HSE06 on r2SCAN geometries predicts that a Ga atom (bonded to 4 O; 3.52 Å from the defect) at an O vacancy (charge +2; the missing O was bonded to 2 In and 1 Zn; nearest metals In at 2.2 Å, In at 2.5 Å, Zn at 2.7 Å, Ga at 3.4 Å and Ga at 3.5 Å) in amorphous In-Ga-Zn-O (In:Ga:Zn = 1:3:2) (remark: such values missed their lab check; a learned potential made the glass; includes a lasting rearrangement of the glass) has a nuclear quadrupole coupling constant C_Q of ⁷¹Ga of 39.2 MHz.